Simulation summary

| crystal | space group | case | method | remark | result |
|---|---|---|---|---|---|
| (1-10)-oriented triclinic ordered Ba0.5Ca0.5O2 surface | #2 | terminated by O over BaCaO2, from the bulk band edges | r²SCAN | - | ionization potential 3.85 eV |
| orthorhombic zinc beryllium sulfide (ZnBe$_2$S$_3$) | Fdd2, No. 43 | Zn vacancy, growth conditions most conducive to defect formation | r2SCAN with HSE06 band edges | further charges may be stable | E$_{form}$ at the VBM (q = +4) 2.23 eV; E$_{form}$ at the VBM (q = +2) 1.53 eV; E$_{form}$ at the VBM (q = 0) 2.75 eV; E$_{form}$ at the VBM (q = -1) 3.36 eV; E$_{form}$ at the VBM (q = -2) 4.96 eV |
| HfO2 | P21/c | C migration by the vacancy mechanism, monoclinic, on O's site, paired with a vacancy of O, charge 0 | r²SCAN | - | migration energy barrier along the [0 1 0] direction 2.71 eV; highest transition-state energy among solute hops 2.71 eV; upper-bound estimate of the (1 0 0) in-plane migration energy barrier 3.03 eV; E$_m$ (3D, upper bound) 3.13 eV |
| triclinic USe2O7 | P-1 | - | HSE06 | - | calculated E$_g$ (1L) 4.43 eV |
| tetragonal ZrSiO$_4$ | I4$_1$/amd, No. 141 | N–P defect pair (N$_\text{O}$–P$_\text{Si}$) | HSE06 | - | E$_b$ (energy released on pairing) for E$_F$ = E$_v$ + E$_g$/2 1.00 eV; E$_b$ (energy released on pairing) for neutral defects 4.49 eV |
| aluminum nitride (AlN) | - | Au replacing Al | r2SCAN with HSE06 band edges | - | trap level E$_t$ − E$_v$ (+2/+1) 0.32 eV; trap depth E$_c$ − E$_t$ (+2/+1) 5.28 eV; trap level E$_t$ − E$_v$ (+1/0) 1.44 eV; trap depth E$_c$ − E$_t$ (+1/0) 4.16 eV; trap level E$_t$ − E$_v$ (0/-1) 2.22 eV; trap depth E$_c$ − E$_t$ (0/-1) 3.38 eV |
| monoclinic strontium nickel uranium oxide (Sr$_2$NiUO$_6$) | P2$_1$/c, No. 14 | (001) slab, top layer Sr$_2$O$_2$, then 2 O, from the bulk band edges | HSE06 | - | electron affinity (EA) 1.27 eV |
| wurtzite GaN | P63mc | interstitial F next to interstitial H | HSE06 | F_i–H_i can rearrange into a lower defect | trap level E$_t$ − E$_v$ (+1/0) 0.08 eV; trap depth E$_c$ − E$_t$ (+1/0) 3.12 eV |